Relaxed structures from a DFT study of N on O's site in MgO (Fm-3m)

They can include metastable forms, forms that only their symmetry keeps from distorting, and reference structures, such as a clean host or a free molecule. Many lattices were held, and may come from another functional. Learned potentials proposed many of the starting structures, and made any amorphous part.

A supercell with the defect (39 Mg, 1 N and 38 O atoms, charge +4, net moment 1 μB), relaxed in r2SCAN:
78
Lattice="-6.3057 4.2038 -6.3057 4.2038 6.3057 -6.3057 6.3057 -4.2038 -6.3057" pbc="T T T"
O 4.207 6.287 -16.817
O 4.267 4.112 -14.727
Mg 2.09 4.203 -14.729
Mg 6.316 4.387 -14.711
O 2.133 6.275 -14.731
Mg -0.021 4.216 -12.738
O 6.316 4.157 -12.651
O 0.004 6.307 -12.707
Mg 2.195 6.281 -12.707
Mg -0.005 8.505 -12.704
Mg 0.008 -0.001 -12.604
O -0.029 2.145 -12.569
Mg 2.044 2.126 -12.567
O 4.241 2.102 -12.599
O 8.374 2.087 -12.648
O 2.069 4.213 -12.584
Mg 4.231 4.199 -12.604
Mg 6.319 2.103 -12.411
Mg 0.359 6.66 -10.901
Mg -2.266 4.033 -10.554
Mg 2.117 0.045 -10.521
O 4.199 0.029 -10.503
Mg 6.302 0.007 -10.488
O 8.459 -0.048 -10.503
Mg -0.022 1.961 -10.502
O -2.091 2.077 -10.51
Mg 4.195 2.107 -10.489
O 6.325 2.097 -10.464
Mg 8.417 2.077 -10.493
O 2.041 2.166 -10.5
Mg 2.21 4.223 -10.5
O 4.226 4.205 -10.508
Mg 6.283 4.183 -10.492
O 2.166 6.306 -10.493
Mg -2.077 8.493 -10.5
O 0.014 8.472 -10.494
O -0.199 4.504 -10.336
O -1.807 6.115 -10.339
N -0.712 5.602 -9.647
O 4.155 -2.152 -8.417
Mg 6.297 -2.096 -8.397
Mg 0.011 -0.001 -8.406
Mg 4.201 0.028 -8.426
O 6.29 -0.012 -8.433
O 2.103 0.05 -8.41
Mg -2.123 2.059 -8.395
O -0.012 2.075 -8.413
Mg 2.1 2.11 -8.414
O 4.186 2.124 -8.433
Mg 6.319 2.109 -8.44
Mg -4.233 4.205 -8.399
O -2.125 4.184 -8.371
Mg 4.231 4.197 -8.412
O 6.314 4.219 -8.425
O 2.018 4.259 -8.42
O -4.24 6.31 -8.418
Mg 2.28 6.302 -8.404
Mg -0.014 4.008 -8.243
Mg -2.306 6.294 -8.24
Mg 4.21 2.097 -6.433
Mg 4.194 -2.124 -6.325
O 0.026 -0.017 -6.322
Mg 2.099 0.025 -6.318
O 4.207 0.014 -6.291
O -2.115 2.079 -6.288
Mg -0.01 2.065 -6.277
O 2.132 2.113 -6.269
O -4.211 4.243 -6.3
Mg -2.121 4.2 -6.264
O -0.006 4.238 -6.294
Mg 2.122 4.2 -6.286
O 4.223 4.168 -6.277
Mg 0.026 -0.006 -4.218
O 2.091 0.024 -4.211
O -0.023 2.109 -4.202
Mg 1.956 2.107 -4.202
Mg -2.034 2.189 -4.19
O 0.035 -0.003 -2.085

A supercell with the defect (39 Mg, 1 N and 38 O atoms, charge +4, net moment 1 μB), relaxed in HSE06:
78
Lattice="-6.3057 4.2038 -6.3057 4.2038 6.3057 -6.3057 6.3057 -4.2038 -6.3057" pbc="T T T"
O 4.205 6.287 -16.816
O 4.268 4.107 -14.728
Mg 2.091 4.201 -14.729
Mg 6.315 4.389 -14.711
O 2.134 6.274 -14.732
Mg -0.022 4.216 -12.741
O 6.316 4.154 -12.652
O 0.002 6.304 -12.708
Mg 2.202 6.277 -12.712
Mg -0.009 8.511 -12.708
Mg 0.007 -0.001 -12.604
O -0.031 2.146 -12.567
Mg 2.042 2.127 -12.566
O 4.242 2.102 -12.597
O 8.372 2.085 -12.65
O 2.068 4.212 -12.583
Mg 4.233 4.197 -12.605
Mg 6.318 2.102 -12.409
Mg 0.384 6.682 -10.916
Mg 2.117 0.046 -10.521
O 4.199 0.031 -10.503
Mg 6.303 0.008 -10.488
O 8.46 -0.05 -10.503
Mg -0.024 1.956 -10.502
O -2.091 2.074 -10.51
Mg 4.194 2.106 -10.489
O 6.325 2.095 -10.463
Mg 8.416 2.077 -10.492
O 2.038 2.168 -10.5
Mg -2.272 4.027 -10.549
Mg 2.214 4.223 -10.5
O 4.227 4.203 -10.508
Mg 6.282 4.181 -10.491
O 2.175 6.303 -10.492
Mg -2.077 8.496 -10.499
O 0.013 8.478 -10.493
O -0.213 4.523 -10.322
O -1.792 6.103 -10.326
N -0.7 5.619 -9.676
O 4.152 -2.155 -8.417
Mg 6.297 -2.097 -8.395
Mg 0.011 -0.001 -8.406
Mg 4.2 0.028 -8.426
O 6.289 -0.013 -8.433
O 2.103 0.051 -8.41
Mg -2.126 2.063 -8.393
O -0.014 2.074 -8.413
Mg 2.098 2.111 -8.413
O 4.184 2.124 -8.434
Mg 6.319 2.109 -8.44
Mg -4.228 4.204 -8.398
O -2.124 4.184 -8.37
Mg 4.231 4.196 -8.412
O 6.311 4.217 -8.426
O 2.014 4.259 -8.421
O -4.241 6.31 -8.418
Mg 2.283 6.3 -8.404
Mg -0.021 4.007 -8.24
Mg -2.308 6.287 -8.236
Mg 4.209 2.096 -6.436
Mg 4.192 -2.125 -6.325
O 0.028 -0.019 -6.323
Mg 2.099 0.024 -6.318
O 4.207 0.013 -6.289
O -2.119 2.073 -6.282
Mg -0.011 2.063 -6.277
O 2.132 2.113 -6.268
O -4.214 4.245 -6.298
Mg -2.123 4.198 -6.268
O -0.007 4.238 -6.293
Mg 2.121 4.199 -6.286
O 4.223 4.166 -6.275
Mg 0.028 -0.008 -4.217
O 2.089 0.024 -4.212
O -0.022 2.109 -4.202
Mg 1.951 2.108 -4.203
Mg -2.028 2.196 -4.187
O 0.037 -0.004 -2.083

A supercell with the defect (39 Mg, 1 N and 38 O atoms, charge +4, net moment 1 μB), relaxed in PBEsol:
78
Lattice="-6.3057 4.2038 -6.3057 4.2038 6.3057 -6.3057 6.3057 -4.2038 -6.3057" pbc="T T T"
O 4.207 6.287 -16.817
O 4.266 4.111 -14.727
Mg 2.09 4.203 -14.727
Mg 6.315 4.379 -14.712
O 2.133 6.274 -14.732
Mg -0.02 4.217 -12.732
O 6.315 4.157 -12.651
O 0.004 6.308 -12.707
Mg 2.195 6.282 -12.705
Mg -0.005 8.505 -12.703
Mg 0.007 0 -12.604
O -0.029 2.145 -12.568
Mg 2.046 2.125 -12.568
O 4.241 2.102 -12.597
O 8.373 2.086 -12.649
O 2.069 4.213 -12.583
Mg 4.229 4.2 -12.602
Mg 6.318 2.103 -12.419
Mg 0.359 6.66 -10.895
Mg -2.267 4.031 -10.555
Mg 2.116 0.047 -10.519
O 4.199 0.03 -10.502
Mg 6.305 0.007 -10.488
O 8.46 -0.048 -10.503
Mg -0.022 1.967 -10.501
O -2.091 2.073 -10.51
Mg 4.195 2.108 -10.488
O 6.325 2.096 -10.465
Mg 8.417 2.076 -10.495
O 2.041 2.167 -10.5
Mg 2.205 4.224 -10.5
O 4.225 4.205 -10.508
Mg 6.282 4.182 -10.494
O 2.171 6.307 -10.494
Mg -2.077 8.489 -10.5
O 0.013 8.477 -10.494
O -0.197 4.505 -10.341
O -1.809 6.117 -10.346
N -0.719 5.599 -9.649
O 4.154 -2.153 -8.417
Mg 6.296 -2.096 -8.396
Mg 0.012 -0.004 -8.407
Mg 4.2 0.027 -8.425
O 6.29 -0.012 -8.432
O 2.103 0.05 -8.411
Mg -2.121 2.056 -8.396
O -0.012 2.075 -8.413
Mg 2.101 2.111 -8.412
O 4.187 2.124 -8.432
Mg 6.318 2.108 -8.44
Mg -4.234 4.206 -8.4
O -2.124 4.183 -8.374
Mg 4.228 4.198 -8.411
O 6.315 4.22 -8.426
O 2.017 4.259 -8.42
O -4.24 6.309 -8.418
Mg 2.272 6.302 -8.406
Mg -0.014 4.014 -8.245
Mg -2.299 6.294 -8.241
Mg 4.211 2.096 -6.427
Mg 4.194 -2.124 -6.325
O 0.027 -0.017 -6.322
Mg 2.099 0.022 -6.32
O 4.207 0.012 -6.29
O -2.115 2.08 -6.287
Mg -0.008 2.066 -6.278
O 2.133 2.113 -6.269
O -4.21 4.244 -6.301
Mg -2.121 4.199 -6.262
O -0.006 4.238 -6.293
Mg 2.122 4.199 -6.286
O 4.223 4.168 -6.276
Mg 0.026 -0.005 -4.217
O 2.089 0.023 -4.212
O -0.021 2.109 -4.202
Mg 1.963 2.106 -4.202
Mg -2.033 2.19 -4.19
O 0.034 -0.003 -2.084

A supercell with the defect (39 Mg, 1 N and 38 O atoms, charge +4, net moment 1 μB), relaxed in RPBE:
78
Lattice="-6.3057 4.2038 -6.3057 4.2038 6.3057 -6.3057 6.3057 -4.2038 -6.3057" pbc="T T T"
O 4.206 6.287 -16.818
O 4.267 4.11 -14.726
Mg 2.09 4.203 -14.726
Mg 6.314 4.373 -14.713
O 2.132 6.273 -14.733
O 8.37 2.086 -12.651
Mg -0.019 4.217 -12.728
O 6.315 4.155 -12.654
O 0.005 6.308 -12.709
Mg 2.193 6.284 -12.703
Mg -0.005 8.504 -12.701
Mg 0.005 0.001 -12.604
O -0.029 2.146 -12.568
Mg 2.048 2.125 -12.57
O 4.241 2.101 -12.599
O 2.069 4.213 -12.583
Mg 4.226 4.201 -12.602
Mg 6.317 2.103 -12.426
Mg 0.353 6.657 -10.896
Mg -2.262 4.035 -10.552
Mg 2.115 0.048 -10.518
O 4.199 0.03 -10.502
Mg 6.306 0.006 -10.489
O 8.461 -0.049 -10.504
Mg -0.021 1.972 -10.501
O -2.09 2.075 -10.51
Mg 4.195 2.109 -10.489
O 6.325 2.096 -10.468
Mg 8.417 2.075 -10.498
O 2.041 2.169 -10.5
Mg 2.199 4.225 -10.5
O 4.224 4.206 -10.508
Mg 6.284 4.183 -10.496
O 2.167 6.308 -10.492
Mg -2.077 8.484 -10.501
O 0.012 8.475 -10.493
O -1.813 6.13 -10.351
O -0.181 4.499 -10.346
N -0.713 5.602 -9.635
O 4.15 -2.155 -8.416
Mg 6.294 -2.097 -8.396
Mg 0.012 -0.007 -8.408
O 2.103 0.049 -8.41
Mg 4.2 0.025 -8.423
O 6.289 -0.013 -8.431
Mg -2.12 2.052 -8.397
O -0.012 2.075 -8.413
Mg 2.102 2.111 -8.41
O 4.186 2.125 -8.432
Mg 6.316 2.108 -8.442
Mg -4.236 4.206 -8.4
O -2.124 4.182 -8.373
Mg 4.225 4.2 -8.411
O 6.316 4.221 -8.427
O 2.016 4.261 -8.419
O -4.239 6.309 -8.417
Mg 2.264 6.303 -8.406
Mg -0.011 4.015 -8.245
Mg -2.298 6.296 -8.241
Mg 4.211 2.096 -6.423
Mg 4.194 -2.123 -6.324
O 0.027 -0.018 -6.321
Mg 2.099 0.02 -6.32
O 4.209 0.013 -6.288
O -2.115 2.081 -6.289
Mg -0.006 2.066 -6.278
O 2.134 2.113 -6.269
O -4.209 4.245 -6.301
Mg -2.12 4.198 -6.26
O -0.006 4.239 -6.294
Mg 2.122 4.2 -6.287
O 4.222 4.168 -6.276
Mg 0.026 -0.005 -4.216
O 2.092 0.023 -4.211
O -0.02 2.109 -4.202
Mg 1.969 2.106 -4.201
Mg -2.036 2.188 -4.19
O 0.031 -0.002 -2.084
